## GaMnLa (P4/nmm)
HSE results
remark: not the ground state; doubtful
G<sub>VRH</sub>: 30.77 GPa
VRH-averaged elastic modulus E: 77.73 GPa
elastic stiffness c11: 103.6 GPa
elastic stiffness c12: 15.03 GPa
elastic stiffness c13: 42.98 GPa
elastic stiffness c33: 83.22 GPa

## RbCs<sub>3</sub>Br<sub>4</sub> (Cmmm)
GGA-PBEsol results
G<sub>VRH</sub>: 5.91 GPa
VRH-averaged elastic modulus E: 15.35 GPa
VRH Poisson's ratio: 0.300
isotropic aggregate V<sub>P</sub>: 2.360 km s⁻¹
polycrystalline transverse sound velocity: 1.262 km s⁻¹

## PbCoFeTa (F-43m)
PET-OMat-S (machine-learned potential) results
G<sub>VRH</sub>: 67.92 GPa
VRH-averaged elastic modulus E: 180.3 GPa
elastic stiffness c11: 252.0 GPa
elastic stiffness c12: 135.7 GPa
elastic stiffness c44: 75.30 GPa
VRH Poisson's ratio: 0.328

## SnSi<sub>13</sub> (R3m)
PET-OMat-S (machine-learned potential) results
G<sub>VRH</sub>: 54.43 GPa
VRH-averaged elastic modulus E: 133.3 GPa
elastic stiffness c11: 160.3 GPa
elastic stiffness c12: 43.20 GPa
elastic stiffness c13: 35.88 GPa
elastic stiffness c33: 174.6 GPa

## HfAg2 (P6/mmm)
PET-MAD-S 1.6 (machine-learned potential) results
G<sub>VRH</sub>: 36.73 GPa
VRH-averaged elastic modulus E: 100.3 GPa
elastic stiffness c11: 191.9 GPa
elastic stiffness c12: 111.8 GPa
elastic stiffness c13: 75.76 GPa
elastic stiffness c33: 209.9 GPa

## InIrBe<sub>4</sub> (F-43m)
GGA-PBEsol results
G<sub>VRH</sub>: 110.0 GPa
VRH-averaged elastic modulus E: 273.2 GPa
elastic stiffness c11: 328.8 GPa
elastic stiffness c12: 100.3 GPa
elastic stiffness c44: 107.2 GPa

## Sc<sub>3</sub>PS<sub>2</sub> (Immm)
SevenNet-l3i5 (machine-learned potential) results
G<sub>VRH</sub>: 51.73 GPa
VRH-averaged elastic modulus E: 133.9 GPa
VRH Poisson's ratio: 0.295
isotropic aggregate V<sub>P</sub>: 7.145 km s⁻¹
polycrystalline transverse sound velocity: 3.854 km s⁻¹
Debye temperature Θ<sub>D</sub> from the average sound velocity: 486.3 K

## Sc<sub>2</sub>Te (I4/mmm)
PET-OMat-S (machine-learned potential) results
G<sub>VRH</sub>: 31.50 GPa
VRH-averaged elastic modulus E: 81.82 GPa
elastic stiffness c11: 96.13 GPa
elastic stiffness c12: 54.36 GPa
elastic stiffness c13: 48.32 GPa
elastic stiffness c33: 117.5 GPa

## PdCo<sub>4</sub>Mn (P2/m)
PET-OMat-S (machine-learned potential) results
G<sub>VRH</sub>: 65.65 GPa
VRH-averaged elastic modulus E: 182.1 GPa
VRH Poisson's ratio: 0.387
isotropic aggregate V<sub>P</sub>: 6.306 km s⁻¹
polycrystalline transverse sound velocity: 2.706 km s⁻¹
Debye temperature Θ<sub>D</sub> from the average sound velocity: 394.9 K

## Mo<sub>2</sub>WTaN<sub>4</sub> (Amm2)
PET-OMat-S (machine-learned potential) results
G<sub>VRH</sub>: 166.0 GPa
VRH-averaged elastic modulus E: 431.6 GPa
VRH Poisson's ratio: 0.300
isotropic aggregate V<sub>P</sub>: 6.898 km s⁻¹
polycrystalline transverse sound velocity: 3.688 km s⁻¹
Debye temperature Θ<sub>D</sub> from the average sound velocity: 561.5 K

## Hg3ZnSe2Te2 (Amm2)
PET-OMAD-S (machine-learned potential) results
G<sub>VRH</sub>: 14.27 GPa
VRH-averaged elastic modulus E: 38.85 GPa
VRH Poisson's ratio: 0.361
isotropic aggregate V<sub>P</sub>: 2.960 km s⁻¹
polycrystalline transverse sound velocity: 1.380 km s⁻¹
Debye temperature Θ<sub>D</sub> from the average sound velocity: 149.0 K

## LaRhBiO6 (P312)
MACE-MPA-0 (machine-learned potential) results
G<sub>VRH</sub>: 37.73 GPa
VRH-averaged elastic modulus E: 102.0 GPa
elastic stiffness c11: 185.0 GPa
elastic stiffness c12: 109.4 GPa
elastic stiffness c13: 87.09 GPa
elastic stiffness c33: 129.8 GPa

## In<sub>6</sub>P<sub>4</sub>AsSb (P3m1)
PET-OMAD-S (machine-learned potential) results
G<sub>VRH</sub>: 25.33 GPa
VRH-averaged elastic modulus E: 66.03 GPa
elastic stiffness c11: 89.01 GPa
elastic stiffness c12: 41.73 GPa
elastic stiffness c13: 33.31 GPa
elastic stiffness c33: 110.0 GPa

## PtCuPS2 (Cmc21)
PET-MAD-S 1.6 (machine-learned potential) results
G<sub>VRH</sub>: 38.37 GPa
VRH-averaged elastic modulus E: 103.3 GPa
VRH Poisson's ratio: 0.346
isotropic aggregate V<sub>P</sub>: 4.808 km s⁻¹
polycrystalline transverse sound velocity: 2.333 km s⁻¹
Debye temperature Θ<sub>D</sub> from the average sound velocity: 305.6 K

## OsSc<sub>2</sub>Zn<sub>3</sub> (P4/mmm)
SevenNet-0 (machine-learned potential) results
G<sub>VRH</sub>: 26.36 GPa
VRH-averaged elastic modulus E: 72.61 GPa
elastic stiffness c11: 125.4 GPa
elastic stiffness c12: 82.47 GPa
elastic stiffness c13: 86.42 GPa
elastic stiffness c33: 128.1 GPa

## Ag2ZnSiSTe3 (Cm)
GGA-PBEsol results
G<sub>VRH</sub>: 17.15 GPa
VRH-averaged elastic modulus E: 46.44 GPa
VRH Poisson's ratio: 0.354
isotropic aggregate V<sub>P</sub>: 3.662 km s⁻¹
polycrystalline transverse sound velocity: 1.740 km s⁻¹

## PdTa<sub>6</sub>Sb (Pm-3)
MACE-MPA-0 (machine-learned potential) results
G<sub>VRH</sub>: 76.17 GPa
VRH-averaged elastic modulus E: 205.9 GPa
elastic stiffness c11: 372.0 GPa
elastic stiffness c12: 161.2 GPa
elastic stiffness c44: 61.15 GPa
VRH Poisson's ratio: 0.352

## Au<sub>3</sub>Mo (R-3m)
EAM (force field) results
G<sub>VRH</sub>: 29.17 GPa
VRH-averaged elastic modulus E: 82.21 GPa
elastic stiffness c11: 206.0 GPa
elastic stiffness c12: 130.6 GPa
elastic stiffness c13: 118.4 GPa
elastic stiffness c33: 213.3 GPa

## Be<sub>3</sub>N<sub>2</sub> (P6<sub>3</sub>/mmc)
PET-OMAD-S (machine-learned potential) results
G<sub>VRH</sub>: 173.4 GPa
VRH-averaged elastic modulus E: 411.9 GPa
elastic stiffness c11: 472.4 GPa
elastic stiffness c12: 137.1 GPa
elastic stiffness c13: 81.04 GPa
elastic stiffness c33: 442.6 GPa

## Ni3In2Ag (P6/mmm)
MACE-MPA-0 (machine-learned potential) results
G<sub>VRH</sub>: 34.08 GPa
VRH-averaged elastic modulus E: 91.20 GPa
elastic stiffness c11: 135.6 GPa
elastic stiffness c12: 83.14 GPa
elastic stiffness c13: 55.97 GPa
elastic stiffness c33: 184.0 GPa

## Au<sub>2</sub>MgS<sub>4</sub> (I4<sub>1</sub>/a)
GGA-PBEsol results
G<sub>VRH</sub>: 30.11 GPa
VRH-averaged elastic modulus E: 79.21 GPa
elastic stiffness c11: 107.8 GPa
elastic stiffness c12: 44.06 GPa
elastic stiffness c13: 51.51 GPa

## PtCuSb2 (P-3m1)
PET-OMAD-S (machine-learned potential) results
G<sub>VRH</sub>: 33.56 GPa
VRH-averaged elastic modulus E: 90.52 GPa
elastic stiffness c11: 140.1 GPa
elastic stiffness c12: 77.47 GPa
elastic stiffness c13: 72.94 GPa
elastic stiffness c33: 172.1 GPa

## Ca2AuGa3 (Cm)
MACE-MPA-0 (machine-learned potential) results
G<sub>VRH</sub>: 28.42 GPa
VRH-averaged elastic modulus E: 71.39 GPa
VRH Poisson's ratio: 0.256
isotropic aggregate V<sub>P</sub>: 3.755 km s⁻¹
polycrystalline transverse sound velocity: 2.151 km s⁻¹
Debye temperature Θ<sub>D</sub> from the average sound velocity: 254.2 K

## Si (Ia-3), P = 4 GPa
PET-OMAD-S (machine-learned potential) results
G<sub>VRH</sub>: 24.99 GPa
VRH-averaged elastic modulus E: 69.35 GPa
elastic stiffness c11: 164.2 GPa
elastic stiffness c12: 72.26 GPa
elastic stiffness c44: 16.21 GPa
VRH Poisson's ratio: 0.388
experiment: Si (Fd-3m) at ambient pressure: shear modulus 68.1 GPa (isotropic-solid value); Si (diamond cubic, Fd-3m) at ambient pressure: Poisson's ratio 0.28 (300 K, (100) orientation); Si (diamond, Fd-3m) at ambient pressure: Young's modulus 169 GPa (298 K, in the (111) plane)

## In<sub>2</sub>Zn<sub>2</sub>MgO<sub>6</sub> (R3m)
MACE-MPA-0 (machine-learned potential) results
G<sub>VRH</sub>: 44.90 GPa
VRH-averaged elastic modulus E: 119.8 GPa
elastic stiffness c11: 197.9 GPa
elastic stiffness c12: 123.0 GPa
elastic stiffness c13: 71.74 GPa
elastic stiffness c33: 173.0 GPa

## Be3Mn3Se4Te2 (P3m1)
MACE-MPA-0 (machine-learned potential) results
remark: not the ground state
G<sub>VRH</sub>: 15.08 GPa
VRH-averaged elastic modulus E: 40.69 GPa
elastic stiffness c11: 59.70 GPa
elastic stiffness c12: 23.32 GPa
elastic stiffness c13: 37.04 GPa
elastic stiffness c33: 120.6 GPa

## Ga<sub>3</sub>ZnBa (I4mm)
PET-OMat-S (machine-learned potential) results
G<sub>VRH</sub>: 26.48 GPa
VRH-averaged elastic modulus E: 65.67 GPa
elastic stiffness c11: 73.89 GPa
elastic stiffness c12: 19.93 GPa
elastic stiffness c13: 29.71 GPa
elastic stiffness c33: 73.04 GPa

## ZnThBr6 (C2/m)
PET-MAD-S 1.6+D3(BJ) (machine-learned potential) results
G<sub>VRH</sub>: 10.82 GPa
VRH-averaged elastic modulus E: 26.62 GPa
VRH Poisson's ratio: 0.230

## CaPb2Br2Cl4 (Cm)
rVV10 results
G<sub>VRH</sub>: 8.15 GPa
VRH-averaged elastic modulus E: 21.56 GPa
Γ-point frequency of the computational cell's topmost phonon branch: 238.3 cm-1
ΔE<sub>mix</sub> vs. C2/m CaPb<sub>2</sub>Br<sub>6</sub> and C2/m CaPb<sub>2</sub>Cl<sub>6</sub>: 2.208 meV per atom
VRH Poisson's ratio: 0.322
isotropic aggregate V<sub>P</sub>: 2.637 km s⁻¹

## ZnMgSe<sub>2</sub> (I-42d)
PET-OMAD-S (machine-learned potential) results
G<sub>VRH</sub>: 19.22 GPa
VRH-averaged elastic modulus E: 51.45 GPa
total energy with respect to the P-4m2 structure: -4.19 meV per atom
VRH Poisson's ratio: 0.339
isotropic aggregate V<sub>P</sub>: 4.307 km s⁻¹
polycrystalline transverse sound velocity: 2.128 km s⁻¹

## CsRhTe2 (R-3m)
PET-OMat-S (machine-learned potential) results
G<sub>VRH</sub>: 19.39 GPa
VRH-averaged elastic modulus E: 50.20 GPa
elastic stiffness c11: 85.22 GPa
elastic stiffness c12: 31.62 GPa
elastic stiffness c13: 21.68 GPa
elastic stiffness c33: 56.41 GPa

## MgZnHgCl6 (Cm)
HSE06+D3(BJ) results
G<sub>VRH</sub>: 9.77 GPa
VRH-averaged elastic modulus E: 25.99 GPa
Γ-point frequency of the computational cell's topmost phonon branch: 319.5 cm-1
ΔE<sub>mix</sub> vs. C2/m MgHg<sub>2</sub>Cl<sub>6</sub> and C2/m MgZn<sub>2</sub>Cl<sub>6</sub>: 7.388 meV per atom
VRH Poisson's ratio: 0.331